According to r2SCAN+U+rVV10 shifted to the HSE06 gap, BaPb2MnCl8 (space group P2/m) has an index of refraction at 589 nm for light polarized 26° from the c-axis of 1.91, an index of refraction at 589 nm along a principal axis tilted 26° from a of 1.96 and a refractive index n along [010] at λ = 589 nm of 1.97.

At the r2SCAN shifted to the HSE06 gap level, rhombohedral ZrNa2PoO6 (space group R-3) shows a n_o(589 nm) of 2.17 and a RI at 589 nm (along c) of 2.19.

According to r2SCAN+rVV10 shifted to the HSE06 gap, NaTh2P3 (space group Immm) has a RI at 589 nm (along a) of 3.54, a refractive index n along [010] at λ = 589 nm of 4.15 and a RI at 589 nm (along c) of 3.74.

According to r2SCAN shifted to the HSE06 gap, SrYF5 (space group P4/mmm) has a n_o(589 nm) of 1.55 and a RI at 589 nm (along c) of 1.54.

At the r2SCAN shifted to the HSE06 gap level, tetragonal PaOS (space group P4/nmm) shows a n_o(589 nm) of 1.91 and a RI at 589 nm (along c) of 2.40.

At the r2SCAN shifted to the HSE06 gap level, monoclinic CuScSnS3 (copper scandium tin sulfide) (space group P21/m) shows an index of refraction at 589 nm along a principal axis tilted 41° from a of 3.36, an index of refraction at 589 nm for light polarized 25° from the c-axis of 3.47 and a refractive index n along [010] at λ = 589 nm of 3.49.

According to r2SCAN+rVV10 shifted to the HSE06 gap, YPSe3S (space group P-1) has an index of refraction at 589 nm for light polarized 19° from the c-axis of 2.57, a principal refractive index at 589 nm (13° from b) of 2.59 and an index of refraction at 589 nm along a principal axis tilted 20° from a of 2.78.

According to r2SCAN shifted to the HSE06 gap with spin–orbit coupling, monoclinic WBiO4F (space group C2/m) has an index of refraction at 589 nm for light polarized 27° from the c-axis of 1.95, an index of refraction at 589 nm along a principal axis tilted 45° from a of 1.97 and a refractive index n along [010] at λ = 589 nm of 1.97.

According to r2SCAN+rVV10 shifted to the HSE06 gap, monoclinic ClO2SbF6 (space group P2/c) has a refractive index n along [010] at λ = 589 nm of 1.53, an index of refraction at 589 nm along a principal axis tilted 7° from a of 1.61 and a 589 nm index of refraction with vibration direction nearly normal to (001) of 1.72.

At the r2SCAN shifted to the HSE06 gap with spin–orbit coupling level, BiInSnBr6 (space group P-31c) shows a n_o(589 nm) of 2.74 and a RI at 589 nm (along c) of 2.75.

At the r2SCAN shifted to the HSE06 gap level, orthorhombic SrBaGeO4 (space group P212121) shows a RI at 589 nm (along a) of 1.82, a refractive index n along [010] at λ = 589 nm of 1.85 and a RI at 589 nm (along c) of 1.83.

According to r2SCAN shifted to the HSE06 gap, rhombohedral Mg2CoCr3S8 (magnesium cobalt chromium sulfide) (space group R-3m) has a n_o(589 nm) of 2.89 and a RI at 589 nm (along c) of 3.00.

According to r2SCAN shifted to the HSE06 gap, tetragonal RbNa2CuO2 (rubidium sodium copper oxide) (space group I4mm) has a n_o(589 nm) of 1.79 and a RI at 589 nm (along c) of 1.83.

According to r2SCAN+rVV10 shifted to the HSE06 gap, C12H6F4 (space group P-1) has a principal refractive index at 589 nm (21° from b) of 1.49, an index of refraction at 589 nm for light polarized 11° from the c-axis of 1.77 and an index of refraction at 589 nm along a principal axis tilted 43° from a of 2.54.

According to r2SCAN+rVV10 shifted to the HSE06 gap, monoclinic NaAg2TcF8 (sodium silver technetium fluoride) (space group P2/m) has a refractive index n along [010] at λ = 589 nm of 0.66, an index of refraction at 589 nm for light polarized 44° from the c-axis of 1.09 and an index of refraction at 589 nm along a principal axis tilted 37° from a of 1.67.

According to r2SCAN+rVV10 shifted to the HSE06 gap, monoclinic CuS2O5 (space group C2/c) has a RI (589 nm, ⊥ bc plane) of 1.86, a refractive index n along [010] at λ = 589 nm of 1.97 and a RI at 589 nm (along c) of 2.19.

According to r2SCAN+rVV10 shifted to the HSE06 gap, tetragonal HgBeTe2 (mercury beryllium telluride) (space group I-42d) has a n_o(589 nm) of 3.65 and a RI at 589 nm (along c) of 3.39.

At the r2SCAN shifted to the HSE06 gap level, ScWN3 (space group P21/m) shows an index of refraction at 589 nm for light polarized 9° from the c-axis of 2.80, a refractive index nearly perpendicular to (100) at a wavelength of 589 nm of 3.11 and a refractive index n along [010] at λ = 589 nm of 3.24.

At the r2SCAN+rVV10 shifted to the HSE06 gap level, Bi2Sn2S5 (space group P-3m1) shows a n_o(589 nm) of 4.80 and a RI at 589 nm (along c) of 4.28.

According to r2SCAN shifted to the HSE06 gap, YbGeF7 (space group P21) has an index of refraction at 589 nm along a principal axis tilted 23° from a of 1.41, a refractive index n along [010] at λ = 589 nm of 1.41 and an index of refraction at 589 nm for light polarized 36° from the c-axis of 1.42.

At the r2SCAN shifted to the HSE06 gap level, monoclinic ZnCuP2O7 (space group C2) shows an index of refraction at 589 nm along a principal axis tilted 31° from a of 1.66, an index of refraction at 589 nm for light polarized 48° from the c-axis of 1.77 and a refractive index n along [010] at λ = 589 nm of 1.78.

According to r2SCAN shifted to the HSE06 gap, TbMoO4F (space group P21/c) has an index of refraction at 589 nm for light polarized 28° from the c-axis of 1.95, an index of refraction at 589 nm along a principal axis tilted 51° from a of 2.01 and a refractive index n along [010] at λ = 589 nm of 2.02.

At the r2SCAN+U shifted to the HSE06 gap level, tetragonal LiTlCoF6 (lithium thallium cobalt fluoride) (space group P42nm) shows a n_o(589 nm) of 1.62 and a RI at 589 nm (along c) of 1.68.

At the r2SCAN+U shifted to the HSE06 gap level, orthorhombic Tl2SrUF8 (thallium strontium uranium fluoride) (space group Pmmm) shows a RI at 589 nm (along a) of 1.68, a refractive index n along [010] at λ = 589 nm of 1.67 and a RI at 589 nm (along c) of 1.69.

At the r2SCAN+rVV10 shifted to the HSE06 gap level, rhombohedral La2GeTe (space group R3m) shows a n_o(589 nm) of 3.58 and a RI at 589 nm (along c) of 3.41.

According to r2SCAN shifted to the HSE06 gap, trigonal Tl2Ba3UO9 (thallium barium uranium oxide) (space group P-3m1) has a n_o(589 nm) of 2.32 and a RI at 589 nm (along c) of 2.26.

At the r2SCAN shifted to the HSE06 gap level, orthorhombic RbTaMoO6 (rubidium tantalum molybdenum oxide) (space group Imma) shows a RI at 589 nm (along a) of 2.40, a refractive index n along [010] at λ = 589 nm of 2.34 and a RI at 589 nm (along c) of 2.37.

At the r2SCAN shifted to the HSE06 gap level, monoclinic Gd2CaB10O19 (space group C2) shows a refractive index n along [010] at λ = 589 nm of 1.63, an index of refraction at 589 nm along a principal axis tilted 40° from a of 1.63 and an index of refraction at 589 nm for light polarized 42° from the c-axis of 1.68.

At the r2SCAN+U shifted to the HSE06 gap level, monoclinic MgNiNpO6 (magnesium nickel neptunium oxide) (space group C2/c) shows an index of refraction at 589 nm for light polarized 13° from the c-axis of 2.37, an index of refraction at 589 nm along a principal axis tilted 15° from a of 2.73 and a refractive index n along [010] at λ = 589 nm of 2.90.

At the r2SCAN+rVV10 shifted to the HSE06 gap level, rhombohedral Rb3Tm3ThTe8 (rubidium thulium thorium telluride) (space group R-3m) shows a n_o(589 nm) of 2.96 and a RI at 589 nm (along c) of 2.56.

At the r2SCAN+rVV10 shifted to the HSE06 gap level, tetragonal In2AlAs3 (indium aluminum arsenide) (space group I-4m2) shows a n_o(589 nm) of 3.61 and a RI at 589 nm (along c) of 3.64.

According to r2SCAN shifted to the HSE06 gap, monoclinic Nd4N2S3 (space group C2/m) has an index of refraction at 589 nm for light polarized 54° from the c-axis of 2.61, an index of refraction at 589 nm along a principal axis tilted 15° from a of 2.63 and a refractive index n along [010] at λ = 589 nm of 2.64.